Calculated properties

With r2SCAN+Gutzwiller, we obtain for rutile RuO2 a mass enhancement by the Gutzwiller approximation of 1.09 and a root-mean-square local moment along one axis by the Gutzwiller approximation, on the most magnetic site of 1.46 μB.
With r2SCAN+Gutzwiller, we obtain for Mn2TiSn [Fm-3m, no. 225] a mass enhancement by the Gutzwiller approximation of 1.25 and a root-mean-square local moment along one axis by the Gutzwiller approximation, on the most magnetic site of 1.89 μB.
Calculations on Hf2Zr2Mo3Mn5 [P-6m2] with PBEsol+Gutzwiller yield a mass enhancement by the Gutzwiller approximation of 1.22, an electronic heat capacity coefficient γ by the Gutzwiller approximation, per formula unit of 62.2 mJ/(mol K²) and a root-mean-square local moment along one axis by the Gutzwiller approximation, on the most magnetic site of 2.01 μB.
Calculations on Sc4Co2Pd5Sn4 [P-42m, no. 111] with r2SCAN+Gutzwiller yield a mass enhancement by the Gutzwiller approximation of 1.24 and a root-mean-square local moment along one axis by the Gutzwiller approximation, on the most magnetic site of 1.47 μB.
Calculations on Hf2Nb2Fe4Ge3Si4 [I4/mmm, no. 139] with PBEsol+Gutzwiller yield a mass enhancement by the Gutzwiller approximation of 1.13, an electronic heat capacity coefficient γ by the Gutzwiller approximation, per formula unit of 32.9 mJ/(mol K²) and a root-mean-square local moment along one axis by the Gutzwiller approximation, on the most magnetic site of 1.69 μB.
With r2SCAN+Gutzwiller, we obtain for MoFeSi [Pnma, no. 62] a mass enhancement by the Gutzwiller approximation of 1.17 and a root-mean-square local moment along one axis by the Gutzwiller approximation, on the most magnetic site of 1.69 μB.